Calculated properties

Calculations on the dissociation of adsorbed CH3NCH into adsorbed CH3N and CH on the Si-terminated C54 TiSi2(111) surface with rev-vdW-DF2 (remark: this method missed its lab check; the surface itself rearranges) yield an activation barrier relative to the adsorbed reactant of 0.90 eV. Calculations on the reaction iPr-amd* → CH3CH(CH3)NCCH3* + CH3CH(CH3)N* on Ni/Si-terminated NiSi(111) (iPr-amd: N,N'-diisopropylacetamidinate) with RPBE//rev-vdW-DF2 yield an activation barrier relative to the adsorbed reactant of 0.52 eV. With RPBE//rev-vdW-DF2, we obtain for the reaction CH3Cl* → CH3* + Cl* on Al-terminated RuAl(100) an activation barrier relative to the adsorbed reactant of 0.32 eV and an energy of the activated complex relative to the reactant in the gas phase of 0.36 eV. With rev-vdW-DF2, we obtain for the reaction CH2NCH2* → CH2N* + CH2* on Si-terminated PtSi(011) (axes b < a < c) (remark: this method missed its lab check) an activation barrier relative to the adsorbed reactant of 0.94 eV. With RPBE//rev-vdW-DF2, we obtain for the reaction [CH3][N]1[Si]2[N]([CH3])[C]12[CH3]* → cyclo[C(CH3)N(CH3)SiN(CH3)]* on Ru(10-11) (remark: a bond is so stretched that an adsorbate may be little more than its pieces; the barrier may be far too high, as the path may not begin at the reactant's lowest pose; further bonds break past the saddle) an activation barrier relative to the adsorbed reactant of 0.40 eV. With r2SCAN+rVV10//rev-vdW-DF2, we obtain for the bond scission of adsorbed CH3N(CH2)CH3 that gives CH3N(CH)CH3* and H* on iridium (111) (remark: the same calculation in rev-vdW-DF2 missed its lab check) an activation barrier relative to the adsorbed reactant of 0.35 eV. Calculations on the bond scission of adsorbed CO2 that gives CO* and O* on platinum (111) with RPBE//rev-vdW-DF2 (remark: the reactant is unbound in this method, so this means little) yield an activation barrier relative to the adsorbed reactant of 1.67 eV. With r2SCAN+rVV10//rev-vdW-DF2, we obtain for hydrogen transfer from adsorbed CH3C(CH2)CH3 to the N-terminated ε-TaN(10-11) surface to form adsorbed CH3C(CH2)CH2 (remark: the same calculation in rev-vdW-DF2 missed its lab check) an activation barrier relative to the adsorbed reactant of 0.68 eV and an energy of the activated complex relative to the reactant in the gas phase of -1.54 eV. Calculations on the reaction MoO(acac)2* → Mo(acac)2* + O* on Mo(110) (acac: acetylacetonate) with RPBE//rev-vdW-DF2 yield an activation barrier relative to the adsorbed reactant of 0.84 eV. With r2SCAN+rVV10//rev-vdW-DF2, we obtain for the reaction Rh(EtCp)(cod)* → Rh(cod)* + (EtCp)* on Rh(211) (cod: 1,5-cyclooctadiene) (remark: the same calculation in rev-vdW-DF2 missed its lab check; the barrier may be far too high, as the path may not begin at the reactant's lowest pose; the slab's lower magnetic state isn't used) an activation barrier relative to the adsorbed reactant of 0.51 eV and an energy of the activated complex relative to the reactant in the gas phase of -3.38 eV. Calculations on the reaction Ni(iPr-amd)2* → Ni(CH3CH(CH2)NC(CH3)NCH(CH3)CH3)(iPr-amd)* + H* on Al/Ni-terminated NiAl(110) precovered with 21.9 Ni per nm² (1.64 nm² cell, iPr-amd: N,N'-diisopropylacetamidinate) with RPBE//rev-vdW-DF2 (remark: may include the slab's own magnetism; the barrier may be far too high, as the path may not begin at the reactant's lowest pose) yield an activation barrier relative to the adsorbed reactant of 1.28 eV. With rev-vdW-DF2, we obtain for the reaction Co(CO)* → Co* + CO* on Co/Si-terminated CoSi(100) precovered with 9.4 SiCl per nm² (supercell area of 1.17 nm²) (remark: this method missed its lab check on clean surfaces' barriers; the layer rearranges into a higher form than its reference, and a lower one may exist; the barrier may be too high, as the path starts above the reactants' lowest state) an activation barrier relative to the adsorbed reactant of 1.66 eV and a reverse barrier height, Eb,rev, from products at infinite separation on the surface of 1.45 eV. With optB88-vdW//rev-vdW-DF2, we obtain for MoF5(a) → MoF4(a) + F(a) on the Si-terminated (110) face of Mo3Si (remark: the same calculation in rev-vdW-DF2 missed its lab check; further bonds break past the saddle) an activation barrier relative to the adsorbed reactant of 0.21 eV and an energy of the activated complex relative to the reactant in the gas phase of -2.70 eV. Calculations on the reaction Ti(CH3CH(CH3)O)2N* → Ti(CH3CH(CH3)O)2* + N* on N/Ti-terminated TiN(100) with optB88-vdW//rev-vdW-DF2 (remark: the same calculation in rev-vdW-DF2 missed its lab check) yield an activation barrier relative to the adsorbed reactant of 2.80 eV. Calculations on the reaction Ru(CH3C(CH2)C(CH2)CH2)(CO)3* → Ru(CO)3* + CH3C(CH2)C(CH2)CH2* on Ru/Si-terminated CsCl-type RuSi(110) with RPBE//rev-vdW-DF2 yield an activation barrier relative to the adsorbed reactant of 0.49 eV. With r2SCAN+rVV10//rev-vdW-DF2, we obtain for the decomposition SiF3* → SiF2* + F* over Ni-terminated δ-Ni2Si(100), indexed with b < a < c (remark: the same calculation in rev-vdW-DF2 missed its lab check) an activation barrier relative to the adsorbed reactant of 1.05 eV.